compound & space group & case & theory & result & expt. \\
\hline
orthorhombic ordered AuBr₀.₅I₀.₅ & Amm2, #38 & Te_{Br}, 1 out of 8 & PBE+D3(BJ) & lattice constant a 3.899 Å; lattice constant b 6.897 Å; lattice constant c 8.239 Å; mean distance from the doped site to its 2 nearest neighbours 2.635 Å; change in volume per atom -0.753 % & - \\
trigonal ordered MoSe₀.₅Te₁.₅ & P3m1, #156 & Sb_{Te} (site 6 of 6), 1 out of 18 & rVV10 & lattice constant a 3.533 Å; lattice constant c 27.78 Å; mean distance from the doped site to its 3 nearest neighbours 2.801 Å; change in volume per atom -0.613 % & - \\
rhombohedral ordered Mg₀.₈Zn₀.₂O & R3̄m, #166 & Ag_{Mg} (site 2 of 2), 1 out of 16 & PBE & lattice constant a 3.036 Å; lattice constant c 37.19 Å; mean distance from the doped site to its 6 nearest neighbours 2.268 Å; change in volume per atom 1.976 % & - \\
InGa3O6 & R3 & - & PBEsol & lattice constant a 5.136 Å; lattice constant c 13.70 Å & - \\
orthorhombic Mo₂Hf₂CN & Cmmm, #65 & B_{N}, 1 out of 4 & PBEsol & lattice constant a 6.968 Å; lattice constant b 7.645 Å; lattice constant c 3.140 Å; mean distance from the doped site to its 6 nearest neighbours 2.221 Å; change in volume per atom 1.381 % & - \\
C15 Ir₂Ca & - & Ni_{Ir}, 1 out of 16 & PBEsol & lattice constant a 7.461 Å; mean distance from the doped site to its 6 nearest neighbours 2.611 Å; change in volume per atom -0.951 % & - \\
Al & Fm-3m & - & PBE & lattice constant a 4.038 Å; density 2.722 g/cm³; mean distance to the nearest neighbour 2.855 Å; shortest distance between two atoms 2.855 Å & a = 4.049 Å (298 K), density 2.699 g/cm³ (99.996% Al) \\
rock-salt LiBr & Fm3̄m, #225 & Te_{Br}, 1 out of 16 & PBEsol & lattice constant a 5.445 Å; mean distance from the doped site to its 6 nearest neighbours 2.826 Å; change in volume per atom 1.942 % & - \\